Computed values

| crystal | symmetry | theory | lattice thermal conductivity in HSE06 at 300 K in the best direction [W/(m K)] |
|---|---|---|---|
| AlRhO<sub>3</sub> (aluminum rhodium oxide) | P6<sub>3</sub>/mmc | HSE06 | 111.62 |